DFT results

compound, system, functional, remark, result
bare Ru(0001), "(cyclopentadienyl)trimethoxohafnium adsorbed on a full inhibitor layer of acetylacetone (enol) (bound by Hacac → C5H7O2* + ½ H2; 2.5 per nm²), less one molecule per cell,, 1.57 nm² cell", optB88-vdW//r2SCAN+rVV10, not checked against measurements, molecular ΔE_ads (negative for binding) -1.11 eV
the gas-phase dissociative electron attachment e⁻ + Ni(NMe2)2 → Ni(NMe2) + NMe2⁻, -, B2GP-PLYP-D3(BJ)//ωB97X-D3(BJ), not checked against measurements; a ground state's spin is unsure; spin-contaminated; an electronic state is unsure, thermochemical threshold at 0 K 2.83 eV
"methyl-terminated amorphous SiO2 with residual OH (2.8 Si-CH3 and 1.4 OH per nm²), a model of SiOCH", "reaction MoF6 → MoF5* + F* (opening one of the surface's Si-O bonds), A = 1.45 nm², P = 10 Pa", transition-state theory on ωB97M-V//r2SCAN+rVV10, r2SCAN+rVV10 missed its lab check on sticking probabilities; one patch of a glass that a learned potential made; the slab may have a lower form; with estimated vibrations, log10(k/s⁻¹) from the adsorbed state at 250 °C 2.2
Cu(acac)2 adsorbed on Al-terminated θ-CuAl2(001) precovered with 21.9 Cu per nm², "1.83 nm² cell, acac: acetylacetonate", optB88-vdW//rev-vdW-DF2, the same calculation in rev-vdW-DF2 missed its lab check on clean surfaces; the surface itself rearranges; the layer rearranges into a lower form than its reference; an adsorbed state may be short-lived; it may split as it lands; a bond is so stretched that an adsorbate may be little more than its pieces; the layer is metastable, weakening of adsorption relative to the clean surface (positive if weaker) 1.15 eV
gaseous SnCl2(OtBu), name: (tert-butoxo)dichlorotin, binary-encounter-Bethe (BEB) theory on Hartree-Fock orbitals with an ωB97M-V threshold, not checked against measurements, maximum total electron-impact ionization cross section 20.8 Å²; energy of the electron-impact ionisation cross-section maximum 74 eV
pristine (001) facet of monoclinic-phase HfO2, "ordered monolayer of the phosphonic acid C10H6F17O3P (R-PO(OH)2 → RPO3H* + H*, R = 1H,1H,2H,2H-perfluorodecyl, H* on a surface anion), Γ = 1.9 molecules nm⁻², 1/cell", BEEF-vdW on rev-vdW-DF2 geometries, "not checked against measurements; protons moved, so the layer isn't quite the equation's product; includes a rearrangement of the surface; the reference surface relaxed to a lower form", "ΔE_rxn per molecule (vs uncoated surface + gas, negative if favourable) -4.12 eV"
"H-transfer step from adsorbed CH2CO to the Co(0001) surface, CH2CO* → CHCO* + H*", -, harmonic transition-state theory on optB88-vdW//rev-vdW-DF2, the same calculation in rev-vdW-DF2 missed its lab check on barriers, "log10 k_fwd (s⁻¹) at 200 °C 9.7; log10 k_fwd (s⁻¹) at 300 °C 10.3; log10 k_fwd (s⁻¹) at 400 °C 10.8; log10(k_rev/s⁻¹) at 300 °C, per site at unit coverages 5.6; log10 of the probability of reaction per surface impingement from the gas at 300 °C 0.0"
the gas-phase oxidative addition Ir(CH2CHCH2)(CO)2 + HCl → IrH(CH2CHCH2)Cl(CO)2, -, PW6B95-D3(BJ)//ωB97X-D3(BJ), the same calculation in ωB97M-V missed its lab check on transition metals' reaction enthalpies; the path may end in a higher isomer of the product, enthalpy change of the reaction at 298 K -67.2 kJ/mol
amorphous indium gallium zinc oxide with an atomic ratio of In:Ga:Zn = 1:4:1, "Ga atom (bonded to 5 O; 3.97 Å from the defect) at an O vacancy holding two H (charge 0; as two H on metals; the missing O was bonded to 1 In and 2 Ga; nearest metals Ga at 2.1 Å, Ga at 2.4 Å, In at 2.5 Å, Ga at 2.9 Å and Ga at 3.3 Å)", HSE06 on r2SCAN geometries, such values missed their lab check; a learned potential made the glass, ⁷¹Ga quadrupolar coupling constant C_Q -10.8 MHz
gaseous Mo(CH3C(CH2)(CH3)N)((CH3)3CN)(N(CH3)2)2, -, ωB97X-D3(BJ), "a species has a lower, rearranged form", magnitude of the dipole moment 0.24 D
amorphous indium gallium zinc oxide with an atomic ratio of In:Ga:Zn = 1:1:2, "Zn atom (neighbours O at 1.96, 1.98, 2.03 and 2.03 Å; nearest metal Zn at 3.08 Å; 2.02 Å from the defect) at an O vacancy (charge +1; the missing O was bonded to 2 Ga and 1 Zn; nearest metals Ga at 1.5 Å, Ga at 1.8 Å, Zn at 2.0 Å, In at 3.2 Å and Zn at 3.2 Å)", r²SCAN, not checked against measurements; a learned potential made the glass; the structure isn't a minimum in HSE06; the isotropic part lacks core polarization; this form is never the stable one in HSE06, a_iso(⁶⁷Zn) -15.8 MHz; smallest-magnitude principal value of the ⁶⁷Zn hyperfine tensor -12.6 MHz; ⁶⁷Zn hyperfine coupling Ayy (intermediate-magnitude principal value) -16.7 MHz; largest-magnitude ⁶⁷Zn A-tensor principal component -18.0 MHz
gaseous GeI, name: iodogermylidyne radical, B2GP-PLYP-D3(BJ)//ωB97X-D3(BJ), "not checked against measurements; probably a little low, as the bonds to iodine come out too short", VEA 1.24 eV; vertical detachment energy of the anion 1.52 eV